Simulation summary

Calculations on a Cl atom (bonded to Ti, and to Hf of the surface) of intact adsorbed TiCl4 on amorphous HfO2 with 6.7 F per nm² (coverage 0.84 per nm²) with PBEsol ΔSCF on r²SCAN+rVV10 geometries (remark: its lab check passed, but had no case like this; one small patch, and a learned potential made the glass; the surface is metastable, as it has a lower form; a bond of the surface opens) yield a Cl 2p3/2 binding energy (referenced to the vacuum level of the adsorbate-free surface, calibrated to one measured line) of 204.30 eV.

Calculations on a Cl atom (in CH3AlCl; bonded to Al) of reacted AlMe2Cl (split into CH3AlBrCl (with Br from the slab, with no bond to the surface) and CH3 (on Si)) on Si(100)-(2×1):Br with Br–Si–Si–Br dimers (adsorbed at an areal density of 0.85/nm²) with HSE06 ΔSCF on r²SCAN+rVV10 geometries (remark: its lab check passed, but had no case like this; other products may be lower) yield a Cl 2p3/2 binding energy (referenced to the vacuum level of the adsorbate-free surface, calibrated to one measured line) of 204.00 eV.

Calculations on a Cl atom (in Cl2Hf; bonded to Hf; one of 2 alike) of the adsorbed product of the step O-H* + O-HfCl3* → (O)2HfCl2* + HCl (earlier: HfCl4 binds at O-H and loses Cl as HCl) on hydroxylated α-Al2O3(0001), with 15.3 bridging OH per nm² (coverage 0.73 per nm²) with HSE06 ΔSCF on r²SCAN+rVV10 geometries (remark: its lab check passed, but had no case like this; the product may have lower forms) yield a Cl 2p3/2 binding energy (referenced to the vacuum level of the adsorbate-free surface, calibrated to one measured line) of 202.67 eV.

With HSE06 ΔSCF on r²SCAN+rVV10 geometries, we obtain for a Cl atom (bonded to Si of the surface) of reacted HCl (split into Cl (on Si) and H (on N)) on beta-Si3N4 (10-10) (clean surface) (adsorbed at an areal density of 0.76/nm²) (remark: its lab check passed, but had no case like this; other products may be lower) a Cl 2p3/2 binding energy (referenced to the vacuum level of the adsorbate-free surface, calibrated to one measured line) of 205.45 eV.

With RPBE ΔSCF on r²SCAN+rVV10 geometries, we obtain for a Cl atom (in BCl; bonded to B) of reacted BCl3 (split into BCl (on Ta) and 2 × Cl (on Ta)) on pristine Ta(110) (adsorbed at an areal density of 0.81/nm²) (remark: its lab check passed, but had no case like this; other products may be lower) a Cl 2p3/2 BE (vs. E_F, one-point calibration to experiment) of 198.56 eV.